Simulation summary

Calculations on a C atom (in C5H7NiO2; bonded to 3 H and C; one of 2 alike) of the adsorbed product of the step O-H* + Ni(acac)2 → O-Ni(acac)* + Hacac on SiO2(101) (α-cristobalite, single SiOH: 4.9 nm⁻²) (coverage 0.61 per nm²) with PBEsol ΔSCF on r2SCAN+rVV10 geometries (remark: not checked against measurements; the product may have lower forms) yield a core-level C 1s binding-energy shift (relative to C bonded to 3 H and C in gaseous Ni(acac)2) of 0.18 eV.
With PBEsol ΔSCF on r2SCAN geometries, we obtain for C on As's site next to Ga on As's site in zinc-blende GaAs (F-43m) (charge -1, atom: C with 4 Ga at 2.00 to 2.07 Å, part of the defect) (remark: such values missed their lab check; one k-point can split like atoms by about 0.3 eV; less sure, as charge may have moved towards the hole) a ΔE_B(C 1s) relative to C_As (q = -1) of 0.09 eV.
Calculations on a C atom (bonded to 3 H and C; one of 4 alike) of intact adsorbed Hf(NEtMe)4 on clean cubic TaN(100) in a distorted geometry (coverage 0.65 per nm²) with r2SCAN ΔSCF on r2SCAN+rVV10 geometries (remark: not checked against measurements; the thin slab distorts; the surface is metastable, as it has a lower form; the slab is probably too thin, so it may be 0.4 eV off; the hole is probably overscreened in this small cell; a charge-transfer final state, so the main line may lie higher) yield a core-level C 1s binding-energy shift (relative to C bonded to 3 H and C in gaseous Hf(NEtMe)4, after adding the adsorbate-free surface's work function) of -0.27 eV and a final-state (screening) part of the C 1s shift (relative to C bonded to 3 H and C in gaseous Hf(NEtMe)4, after adding the adsorbate-free surface's work function) of -1.31 eV.
With HSE06 ΔSCF on r2SCAN+rVV10 geometries, we obtain for a C atom (bonded to 3 H and Si; C-Si 1.85 Å) of intact adsorbed SiMe2(NMe2)2 on amorphous Al2O3 surface with F at an areal density of 7.2 atoms/nm² (coverage 0.90 per nm²) (remark: not checked against measurements; one small patch, and a learned potential made the glass; the surface is metastable, as it has a lower form) a C 1s core-level shift with respect to C bound to 3 H and Si in gaseous bis(dimethylamino)dimethylsilane of 1.66 eV.
Calculations on a C atom (in CH3O; bonded to 3 H and O) of reacted Si(nPr)(OMe)3 (split into C5H13O2Si (on Mo) and CH3O (on Mo)) on clean Mo(110) surface (coverage 0.65 per nm²) with RPBE ΔSCF on r2SCAN+rVV10 geometries (remark: not checked against measurements; other products may be lower) yield a core-level C 1s binding-energy shift (relative to C bonded to 3 H and O in gaseous Si(nPr)(OMe)3, a mean over 3 such atoms, after adding the adsorbate-free surface's work function) of -1.50 eV.
Calculations on a C atom (in a molecule with no bond to the surface; bonded to O and Mo; one of 6 alike) of intact adsorbed Mo(CO)6 on amorphous HfO2 with 6.7 OH per nm² (coverage 0.84 per nm²) with r2SCAN ΔSCF on r2SCAN+rVV10 geometries (remark: not checked against measurements; one small patch, and a learned potential made the glass; less sure, as electrons probably drifted into a level that the hole pulls down) yield a core-electron binding-energy shift of C 1s relative to C bonded to O and Mo in molybdenum hexacarbonyl vapour of -0.84 eV and a final-state (screening) part of the C 1s shift (relative to C bonded to O and Mo in gaseous hexacarbonylmolybdenum) of -0.88 eV.
Calculations on a C atom (in C4H12N2Si; bonded to 2 H and N) of the adsorbed product of the step N-SiH(NMe2)2* + H → N-SiH(NMe2)(NMeCH2)* + H2 (earlier: SiH(NMe2)3 binds at N-H and loses NMe2 as HNMe2) on β-Si3N4(0001) termination carrying 6.0 NH2 + 6.0 NH per nm² (coverage 0.67 per nm²) with HSE06 ΔSCF on r2SCAN+rVV10 geometries (remark: not checked against measurements; the product may have lower forms; less sure, as electrons probably drifted into a level that the hole pulls down; about the mean of a spin-split line) yield a shift in carbon 1s binding energy from that of carbon bonded to 3 H and N in tris(dimethylamino)silane vapour of -2.32 eV.
Calculations on a C atom (bonded to O and S) of intact adsorbed COS on clean Ru(0001) surface (coverage 0.99 per nm²) with r2SCAN ΔSCF on r2SCAN+rVV10 geometries (remark: not checked against measurements; at best metastable, as a reacted form is lower) yield a C 1s CLS with the bare substrate's work function added, vs. gaseous COS (C site bonded to O and S) of -3.49 eV, an initial-state part of the C 1s shift (relative to C bonded to O and S in gaseous COS, after adding the adsorbate-free surface's work function) of 0.98 eV and a final-state (screening) part of the C 1s shift (relative to C bonded to O and S in gaseous COS, after adding the adsorbate-free surface's work function) of -4.47 eV.
Calculations on a C atom (in C6H18HfN3; bonded to 3 H and N; one of 6 alike) of the adsorbed product of the step Hf(NMe2)4 → Hf(NMe2)3* + NMe2* on clean (110) surface of InAs (coverage 0.64 per nm²) with PBEsol ΔSCF on r2SCAN+rVV10 geometries (remark: not checked against measurements; the product may have lower forms) yield a core-level C 1s binding-energy shift relative to C bonded to 3 H and N in gaseous Hf(NMe2)4, a mean over 8 such atoms of -0.57 eV.
Calculations on substitutional gallium on the zirconium site complexed with substitutional carbon on the oxygen site (Ga_Zr–C_O) in m-zirconia (charge +1, on the O site with 3 Zr at 2.05 to 2.16 Å, atom: C with 2 O at 1.43 to 1.44 Å, 1 Ga at 1.89 Å and 1 Zr at 2.40 Å, part of the defect) with HSE06 ΔSCF on r2SCAN geometries (remark: such values missed their lab check) yield a C 1s core-level binding energy shift relative to interstitial C in charge state +4 of -7.16 eV.
With PBEsol ΔSCF on r2SCAN+rVV10 geometries, we obtain for a C atom (in C12H29N3Ta; bonded to N and 3 C) of the adsorbed product of the step Ta(NtBu)(NEt2)3 → Ta(NtBu)(NEt2)2* + NEt2* on bare TiN(100) (coverage 0.86 per nm²) (remark: not checked against measurements; the product may have lower forms; the hole is probably overscreened in this small cell) a core-level C 1s binding-energy shift (relative to C bonded to N and 3 C in gaseous Ta(NtBu)(NEt2)3, after adding the adsorbate-free surface's work function) of -0.96 eV.
Calculations on a C atom (bonded to 2 F and C, and to N of the surface) of intact adsorbed hexafluorobutadiene on clean (10-10) surface of AlN (coverage 1.08 per nm²) with PBEsol ΔSCF on r2SCAN+rVV10 geometries (remark: not checked against measurements; at best metastable, as a reacted form is lower) yield a C 1s core-electron binding energy shift (ΔCEBE) relative to C bound to 2 F and C in an isolated C4F6 molecule of -1.17 eV.
Calculations on a C atom (in C6H7; bonded to H and 2 C, and to Ni of the surface; one of 3 alike) of reacted Pt(MeCp)Me3 (split into C2H6Pt (on Ni and Si), C6H7 (on Ni and Si) and CH3 (on Si)) on pristine NiSi(010) in the Pnma setting with b as the smallest lattice parameter (coverage 0.89 per nm²) with r2SCAN ΔSCF on r2SCAN+rVV10 geometries (remark: not checked against measurements; the thin slab distorts; the surface is metastable, as it has a lower form; other products may be lower) yield a core-level C 1s binding-energy shift (relative to C bonded to H, 2 C and Pt in gaseous Pt(MeCp)Me3, a weighted mean over 4 such atoms, after adding the adsorbate-free surface's work function) of -1.04 eV, an initial-state part of the C 1s shift (relative to C bonded to H, 2 C and Pt in gaseous Pt(MeCp)Me3, a weighted mean over 4 such atoms, after adding the adsorbate-free surface's work function) of 1.16 eV and a final-state (screening) part of the C 1s shift (relative to C bonded to H, 2 C and Pt in gaseous Pt(MeCp)Me3, a weighted mean over 4 such atoms, after adding the adsorbate-free surface's work function) of -2.20 eV.
Calculations on a C atom (in C2H6Ga; bonded to 3 H and Ga; one of 2 alike) of the adsorbed product of the step GaMe3 → GaMe2* + Me* on ZnO(10-10) (wurtzite, clean surface) (coverage 0.75 per nm²) with PBEsol ΔSCF on r2SCAN+rVV10 geometries (remark: not checked against measurements; the product may have lower forms) yield a C 1s XPS chemical shift vs. gas-phase Ga(CH3)3 (C bonded to 3 H and Ga) of -0.72 eV.
With r2SCAN ΔSCF on r2SCAN+rVV10 geometries, we obtain for a C atom (bonded to 2 H, C and Ru, and to Ru of the surface) of intact adsorbed (2,4-dimethylpentadienyl)(ethylcyclopentadienyl)ruthenium on bare RuAl(110) (coverage 1.00 per nm²) (remark: not checked against measurements; partly dissociated, with a bond stretched by over 18%) a core-level C 1s binding-energy shift (relative to C bonded to 2 H, C and Ru in gaseous Ru(EtCp)(dmpd), after adding the adsorbate-free surface's work function) of -0.06 eV, an initial-state part of the C 1s shift (relative to C bonded to 2 H, C and Ru in gaseous Ru(EtCp)(dmpd), after adding the adsorbate-free surface's work function) of 2.21 eV and a final-state (screening) part of the C 1s shift (relative to C bonded to 2 H, C and Ru in gaseous Ru(EtCp)(dmpd), after adding the adsorbate-free surface's work function) of -2.27 eV.
Calculations on a silicon-on-carbon antisite defect complexed with a silicon-on-carbon antisite defect (Si_C–Si_C) in 4H-silicon carbide (4H polytype, charge +2, on the C site with 4 Si at 1.88 to 1.90 Å, atom: C with 4 Si at 1.89 to 1.92 Å, 3.3 Å from the defect) with PBEsol ΔSCF on r2SCAN geometries (remark: such values missed their lab check) yield a C 1s binding energy shift with respect to the corresponding site in the pristine bulk of 0.94 eV and a ΔE_B(C 1s) relative to the perfect-crystal C site average of 0.92 eV.
Calculations on a C atom (in C3H9Si; bonded to 3 H and Si, and to Cu of the surface) of reacted SiMe3Cl (split into C3H9Si (on Cu and O) and Cl (on Cu)) on bare Cu2O(111) (coverage 0.81 per nm²) with PBEsol ΔSCF on r2SCAN+rVV10 geometries (remark: not checked against measurements; another termination may be more stable; the surface is metastable, as it has a lower form; includes a rearrangement of the slab; other products may be lower) yield a C 1s binding energy shift relative to C bonded to 3 H and one Si in gas-phase SiMe3Cl of -0.52 eV.
With r2SCAN ΔSCF on r2SCAN+rVV10 geometries, we obtain for a C atom (in C5HF6O2; bonded to H and 2 C) of reacted hexafluoroacetylacetone (enol) (split into C5HF6O2 (on Y) and H (on O)) on bare bixbyite Y2O3(111) (coverage 0.52 per nm²) (remark: not checked against measurements; other products may be lower; less sure, as electrons probably drifted into a level that the hole pulls down) a C 1s core-level shift (CLS) referenced to C bonded to H and 2 C atoms in gas-phase hexafluoroacetylacetone (Hhfac) of -1.42 eV and a final-state (screening) part of the C 1s shift (relative to C bonded to H and 2 C in gaseous Hhfac) of -1.30 eV.
With HSE06 ΔSCF on r2SCAN+rVV10 geometries, we obtain for a C atom (in C5H7O2; bonded to 3 H and C; one of 2 alike) of reacted acetylacetone (enol) (split into C5H7O2 (on Si) and H (on Si)) on bare 2×2 adatom–rest-atom reconstructed (111) face of Si (coverage 0.65 per nm²) (remark: not checked against measurements; the real surface's full reconstruction is left out; other products may be lower; less sure, as electrons probably drifted into a level that the hole pulls down) a core-level shift of C 1s with respect to the C bonded to 3 H and C in gaseous acetylacetone, averaged over 2 such atoms of -0.78 eV.
Calculations on a C atom (in C5H8InO3; bonded to 3 H and C; one of 2 alike) of the adsorbed product of the step O-In(acac)2* + H2O → O-In(OH)(acac)* + Hacac (earlier: In(acac)3 binds at O-H and loses acac as Hacac) on OH-terminated amorphous InGaZnO4 (6.9 OH nm⁻²) (coverage 0.86 per nm²) with PBEsol ΔSCF on r2SCAN+rVV10 geometries (remark: not checked against measurements; one small patch, and a learned potential made the glass; the surface is metastable, as it has a lower form; the product may have lower forms) yield a core-level C 1s binding-energy shift (relative to C bonded to 3 H and C in gaseous In(acac)3) of -1.20 eV.
Calculations on a C atom (bonded to 3 H and Si; one of 2 alike) of intact adsorbed SiMe2(NMe2)2 on clean Cu(100) surface (coverage 0.99 per nm²) with RPBE ΔSCF on r2SCAN+rVV10 geometries (remark: not checked against measurements; the hole is probably overscreened in this small cell) yield an E_B(C 1s) + Φ(adsorbate-free surface) − E_B(C 1s, C bonded to 3 H and Si in SiMe2(NMe2)2 gas) of -0.32 eV.
With PBEsol ΔSCF on r2SCAN+rVV10 geometries, we obtain for a C atom (in C2H5Ga; bonded to 2 H, C and Ga) of the adsorbed product of the step O-H* + O-GaEt2* → (O)2GaEt* + C2H6 (earlier: GaEt3 binds at O-H and loses Et as C2H6) on rutile SnO2(110) hydroxylated to 4.7 terminal OH and 4.7 bridging OH per nm² (coverage 0.78 per nm²) (remark: not checked against measurements; the product may have lower forms) a core-level binding-energy shift of C 1s with respect to C bonded to 2 H, C and Ga in GaEt3 vapor of -0.41 eV.
Calculations on a C atom (in C2H5; bonded to 2 H and C, and to 3 W of the surface; one of 2 alike) of the adsorbed product of the step ZnEt* → Zn* + Et* (earlier: ZnEt2 dissociates at its bond to Et) on clean W(110) surface (coverage 0.88 per nm²) with RPBE ΔSCF on r2SCAN+rVV10 geometries (remark: not checked against measurements; the product may have lower forms) yield a C 1s core-level shift vs. C bonded to 3 H and C in gaseous DEZ (adsorbate-free surface work function added) of -0.76 eV.
With PBEsol ΔSCF on r2SCAN+rVV10 geometries, we obtain for a C atom (in C5H9N2, which has no bond to the surface; bonded to H and 2 N) of reacted 1,3-dimethylimidazol-2-ylidene (turned into C5H9N2 (with H from the slab, with no bond to the surface)) on TiO2(001) (anatase, hydroxylated, terminal OH at 4.7 nm⁻²) (coverage 0.78 per nm²) (remark: not checked against measurements; the real surface's full reconstruction is left out; other products may be lower) a ΔBE of C 1s vs. 2-fold N-coordinated C in gas-phase IMe carbene of 3.15 eV.
Calculations on a C atom (in C4H10Ga; bonded to 3 H and C; 2.4 Å above the adsorbate-free surface's top heavy atom) of reacted GaEt3 (split into C4H10Ga (on O) and C2H5 (on Ga)) on bare β-Ga2O3(010) (coverage 0.73 per nm²) with PBEsol ΔSCF on r2SCAN+rVV10 geometries (remark: not checked against measurements; the surface is metastable, as it has a lower form; other products may be lower) yield a C 1s BE shift from TEGa vapor (reference atom: C bonded to 3 H and C) of -0.26 eV.
Calculations on a C atom (in a molecule with no bond to the surface; bonded to 3 H and N; C-N 1.45 Å; one of 2 alike) of intact adsorbed Ta(NMe2)5 on clean (110) surface of NiAl (coverage 1.08 per nm²) with RPBE ΔSCF on r2SCAN+rVV10 geometries (remark: not checked against measurements; the hole is probably overscreened in this small cell; a charge-transfer final state, so the main line may lie higher) yield a C 1s BE shift (adsorbate-free surface WF added, ref. C bonded to 3 H and N in PDMAT gas) of 0.46 eV.
With PBEsol ΔSCF on r2SCAN+rVV10 geometries, we obtain for a C atom (in C4H10Ga; bonded to 2 H, C and Ga; one of 2 alike) of reacted GaEt3 (split into C4H10ClGa (with Cl from the slab, on Cl) and C2H5 (on Ge)) on Si0.5Ge0.5(100)-(2×1), with one Cl on each dimer atom (coverage 0.82 per nm²) (remark: not checked against measurements; one random arrangement of the alloy; other products may be lower) a core-level binding-energy shift of C 1s with respect to C bonded to 2 H, C and Ga in GaEt3 vapor of -0.41 eV.
Calculations on a C atom (in C6H12NSi2; bonded to 3 H and Si; C-Si 1.86 Å) of reacted SiMe3(NHSiMe3) (split into C6H12NSi2 (on Ti) and 7 × H (on Ti)) on clean Ti(0001) surface (coverage 0.84 per nm²) with r2SCAN ΔSCF on r2SCAN+rVV10 geometries (remark: not checked against measurements; other products may be lower; the hole is probably overscreened in this small cell; a charge-transfer final state, so the main line may lie higher) yield a core-level C 1s binding-energy shift (relative to C bonded to 3 H and Si in gaseous SiMe3(NHSiMe3), after adding the adsorbate-free surface's work function) of -0.27 eV and a final-state (screening) part of the C 1s shift (relative to C bonded to 3 H and Si in gaseous SiMe3(NHSiMe3), after adding the adsorbate-free surface's work function) of -1.83 eV.
With r2SCAN ΔSCF on r2SCAN+rVV10 geometries, we obtain for a C atom (in CO; bonded to O, and to Ir of the surface) of reacted Co(CO)3(NO) (split into C2CoNO3 (on Ir) and CO (on Ir)) on clean Ir(111) surface (coverage 0.98 per nm²) (remark: not checked against measurements; other products may be lower) a C 1s CLS with the bare substrate's work function added, vs. gaseous Co(CO)3(NO) (C site bonded to O and Co) of -2.16 eV, an initial-state part of the C 1s shift (relative to C bonded to O and Co in gaseous Co(CO)3(NO), after adding the adsorbate-free surface's work function) of 0.63 eV and a final-state (screening) part of the C 1s shift (relative to C bonded to O and Co in gaseous Co(CO)3(NO), after adding the adsorbate-free surface's work function) of -2.79 eV.
Calculations on a C atom (bonded to H and 2 C, and to Co of the surface; one of 4 alike) of intact adsorbed CoCp2 on clean Co(0001) surface (coverage 1.19 per nm²) with PBEsol ΔSCF on r2SCAN+rVV10 geometries (remark: not checked against measurements; partly dissociated, with a bond stretched by over 18%; at best metastable, as a reacted form is lower) yield a work-function-corrected C 1s binding energy shift vs. C with 4 bonded H neighbours in CH4 vapour (Φ of the adsorbate-free surface added) of -1.84 eV.